Calculated properties

cubic GaFe2Mn (Fm-3m, no. 225) / DFT (r2SCAN) (remark: not the ground state) / electronic density of states near the Fermi level (within about 0.2 eV): 1.139 states/eV per atom / Fermi-surface average of v_F: 1.870 10⁵ m/s / near-E_F spin polarization: -41.20 % / maximum local spin moment: 2.316 μB